When the recoil ejection of Mo from the surface of initially bare Mo(110), then modified (added S: 1.2 per nm²) (kick along the outward normal to the Mo atom, which has 10 Mo-Mo and 1 Mo-S bonds to the surface and lies 1.66 Å below the highest atom, 0.84 nm² cell at 0 K) is calculated with r2SCAN molecular dynamics (remark: not checked against measurements), the outward kinetic energy left to the Mo once it has escaped (estimated after a recoil of 7.748 eV) is 0.05 eV, the outward kinetic energy left to the Mo once it has escaped (estimated after a recoil of 8.174 eV) is 0.46 eV and the outward kinetic energy left to the Mo once it has escaped (estimated after a recoil of 10.55 eV) is 2.83 eV.